DFT results

GaLiTeS in Pna2_1, temperature: 300, mass of: Li, mass: 107.9 by Boltzmann equation in r2SCAN, with Li's mass set to 107.9 => coherence fraction κC/(κP + κC) at room temperature from r2SCAN BTE calculations with one element's mass modified 4.80 %, four-phonon scattering fraction for heat-carrying modes at room temperature from the Boltzmann transport equation with r2SCAN and an altered atomic mass for one element 9.9 %, mean free path Λ50 at which the normalized cumulative κ_lat reaches 0.5 (r²SCAN BTE, one element's mass modified, T = 300 K) 99.6 nm, lattice thermal conductivity along the a axis at room temperature from the Boltzmann transport equation in r2SCAN with the atomic mass of one element changed 2.09 W/m·K, r2SCAN lattice thermal conductivity κ_lat in the b direction at room temperature from the Boltzmann transport equation with one element's mass altered 2.15 W/m·K, κL along c at room temperature (r2SCAN BTE, mass of one atomic species changed) 2.52 W/m·K